| Compound | Symmetry | Case | Functional | Remark | Result |
|---|---|---|---|---|---|
| diamond cubic Si | Fd-3m | Mn on Si's site, charge +1, 2 unpaired electrons, no free-carrier scattering, 1e20 defects/cm³, 300 K, relaxation-time approximation | HSE06 (partly with r2SCAN force constants) + T-matrix and Boltzmann transport | the same calculation in r2SCAN missed its lab check on dopants that give free carriers; leaves out scattering by the defect's spin or reorientation; from a small supercell, whose images affect the defect strongly | cut-off frequency below which phonon modes account for 50% of the lattice heat conduction 1.4 THz; phonon MFP at 50% thermal conductivity accumulation 1800 nm |
| amorphous Ga-Zn mixed oxide with a molar Ga-to-Zn ratio of 5:1 | - | Ga atom (bonded to 4 O; 3.70 Å from the defect) at two interstitial H from a split H2 (charge 0; as one H on metal and a hydroxyl; the metals nearest to either H are Ga at 1.6 Å, Ga at 2.4 Å, Ga at 2.5 Å, Zn at 2.8 Å and Ga at 3.0 Å) | HSE06 on r2SCAN geometries | such values missed their lab check; a learned potential made the glass | nuclear quadrupole coupling constant C_Q of ⁷¹Ga 24.8 MHz |
| amorphous In-Zn mixed oxide with a molar In-to-Zn ratio of 1:3 | - | O atom (bonded to 3 In; 2.91 Å from the defect) at an O vacancy holding two H (charge +2; as one H on metal and a hydroxyl; the missing O was bonded to 1 In and 3 Zn; nearest metals In at 1.9 Å, Zn at 2.2 Å, Zn at 2.2 Å, Zn at 2.3 Å and In at 3.3 Å) | LAK on r2SCAN geometries | such values missed their lab check; a learned potential made the glass | C_Q (e²qQ/h) of ¹⁷O 4.23 MHz |
| β-Si3N4(0001) with 6.0 NH2 and 6.0 NH per nm² | - | etch step (*N)2(*NH)Si(NH2) + HI(g) → (*N)2(*NH)SiI + NH3(g) (HI replacing NH2), 1.50 nm² cell | r2SCAN+rVV10 | not checked against measurements; a proton is already shared or passed in the adsorbed state | E_ads before reaction (negative = bound) -1.26 eV |
| Fe_3 on single-layer MoSe2 | - | unreacted adsorbed state | rev-vdW-DF2 | the same calculation in r2SCAN+rVV10 missed its lab check; rests on an intact structure that is metastable against reacting with the surface; the flat form isn't level | energy of the non-flat (heaped or upright) geometry referenced to the flat-lying geometry -0.10 eV |
| clean 4H-SiC(11-20) surface | - | surface C atom (bonded to H and 3 Si; level with the adsorbate-free surface's top heavy atom) beside reacted EtSH (split into C2H5S (on Si) and H (on C)), adsorption density 0.93 nm⁻² | r2SCAN ΔSCF on r2SCAN+rVV10 geometries | its lab check passed, but had no case like this; other products may be lower | C 1s core ionization energy (relative to the vacuum level of the surface with no adsorbate, calibrated using one experimental peak) 288.52 eV; C 1s CLS relative to the substrate component 0.71 eV; C 1s CLS in the initial-state approximation, relative to the substrate peak 0.36 eV; core-hole screening contribution to the C 1s BE shift relative to the substrate signal 0.35 eV |
| a free-standing (001) film of 6 cation layers cut from monoclinic (P21/c) HfO2 | - | 2×1 cell, bare, doped with 1 Ba for Hf and 1 O vacancy per 53 Å² cell, dopants in the outermost cation layer | r2SCAN+rVV10 | this method missed its lab check; includes a lasting rearrangement of the host | Ba segregation energy with respect to the film middle (negative = segregation favored) -4.175 eV per Ba |
| adsorbate-free Ir(111) | - | O atom (in O3Ru; bonded to Ru, and to Ir of the surface; one of 2 alike) of the adsorbed product of the step RuO4 → RuO3* + O*, adsorption density 0.98 nm⁻² | RPBE ΔSCF on r2SCAN+rVV10 geometries | not checked against measurements; the product may have lower forms | O 1s BE shift (after adding the work function of the surface without adsorbates, reference: O attached to Ru in RuO4 vapor) -4.00 eV |